DFT results

At the RPBE level, interstitial carbon at the commensurate interface between Al3Sc(111) and the nitrogen-terminated TiN(111) surface (solute coverage 1 atom per 0.87 nm², 1:4 coincidence cell, 0° rotation, TiN strained -3.4% and -3.4%) (remark: not checked against measurements; an idealized interface, with no sites tried inside the TiN) shows a segregation energy of the most favorable segregation site, with respect to an interstitial site in bulk Al3Sc (negative for binding) of -0.10 eV.